With PET-MAD-S 1.6 (machine-learned potential), we obtain for SrCdF₄ [R3̄m, No. 166] a ΔE_f of -3.38 eV/atom.